Simulation summary

We ran DD-PBE0 on K4AuI2Cl in Imma, #74 and found that its calculated band gap is 4.8 eV. When HfZrSi2O8 in Pm, #6 is calculated with r²SCAN (remark: doubtful), the hole mass (harmonic mean over directions) is 3.161 m_e. When Ga4Al2As3Bi3 in P3m1 (+5.4% shear strain between [11-20] and [0001]) is calculated with optPBE-vdW, the energy relative to the unstrained cell is 5.752 meV/atom and the shear stress is 1.165 GPa. We ran HSE on ZrPt4S7Se3 in P3m1, #156 (-0.8% biaxial strain in the (0001) plane) and found that its calculated smallest direct gap is 1.272 eV. When CaZnC2O6 in R-3 is calculated with HSE, the calculated band gap is 6.2 eV. When 36H-SiC in P3m1 (+1% biaxial strain in the (0001) plane) is calculated with GGA-PBEsol, the energy relative to the unstrained cell is 3.762 meV/atom and the mean in-plane stress, positive in tension is 5.722 GPa. We ran r²SCAN on HgCu4S5 in I-4, #82 and found that its volume is 19 Å³/atom. We ran rev-vdW-DF2 on MoSn3Te8 in P3m1, #156 and found that its volume is 30 Å³/atom. When W2Mn4GeSi in P4/mmm, #123 is calculated with GGA-PBEsol, the density is 11.77 g/cm³, the mean distance to the nearest neighbour is 2.496 Å, the lattice constant a is 4.156 Å, the lattice constant c is 5.621 Å and the mean distance from the W site to its 14 nearest neighbours is 2.690 Å. We ran r2SCAN+D3(BJ) on Se in C2/c (+1% biaxial strain in the (001) plane) and found that its lattice constant a is 20.51 Å, its lattice constant b is 10.38 Å, its lattice constant c is 9.101 Å, its density is 4.404 g/cm³, its mean distance to the nearest neighbour is 2.348 Å and its shortest distance from Se to its first shell of neighbours is 2.338 Å. In experiments on unstrained Se (metallic, P3121), the density is 4.79 g/cm³ (298 K). When C6H4F4Br2Bi2 in P-1, #2 is calculated with r2SCAN+D3(BJ) (remark: doubtful), the hole mass (harmonic mean over directions) is 1.800 m_e. When Ti4Co3IrBi4 in P-43m, #215 is calculated with GGA-PBEsol, the volume is 18 Å³/atom. We ran GGA-PBEsol on AlB2-type BaGa2 and found that its elastic constant C33 is 69.44 GPa, its elastic constant C44 is 25.58 GPa, its Poisson's ratio (Hill average) is 0.228, its longitudinal speed of sound in a polycrystal is 3.747 km/s, its transverse speed of sound in a polycrystal is 2.225 km/s and its elastic Debye temperature is 242.2 K. When rhombohedral sulfur in R-3, #148 (+2.25% biaxial strain in the (0001) plane) is calculated with DSH, the calculated smallest direct gap is 4.439 eV. We ran PET-OMat-S (machine-learned potential) on Nb2SN in P63/mmc and found that its energy of formation is -0.9 eV/atom. We ran GGA-PBEsol on FeAg2Al3Ga3 in P-62m, #189 (on the lattice of FeZn2Al3Ga3) and found that its density of states within about 0.2 eV of the Fermi level is 0.624 states/eV per atom. When nickel trifluoride in Pm-3m, #221 is calculated with GGA-PBEsol (remark: doubtful), the net moment is 0.1 μB/atom. We ran HSEsol on Co3NiAl2 in Cm, #8 (-0.8% biaxial strain in the (100) plane) and found that its net moment is 1.0 μB/atom. When Ba5CuZn4 in P4/mmm, #123 is calculated with PET-MAD-S 1.6 (machine-learned potential) (remark: without LO-TO splitting), the top optical phonon is 104 cm-1. We ran HSE on FeC4O4 in Ibam, #72 (on the lattice of RuC4O4) and found that its calculated band gap is 2.7 eV. When NbAu4 in I4/mmm, #139 is calculated with AM05, the volume is 17 Å³/atom. When tetramanganese nitride in Pm-3m, #221 (-0.8% uniaxial strain along [111]) is calculated with PBEsol+DMFT, the largest lasting moment of a d shell in the paramagnet is 2.983 μB and the largest instantaneous moment of a d shell is 3.346 μB. We ran r²SCAN on ZrCrW in P-4m2, #115 and found that its density is 10.78 g/cm³, its mean distance to the nearest neighbour is 2.670 Å, its lattice constant a is 5.251 Å, its lattice constant c is 7.309 Å and its mean distance from the Zr site to its 16 nearest neighbours is 3.097 Å. When SnTe2 in P63mc is calculated with r2SCAN+rVV10, the volume is 32 Å³/atom.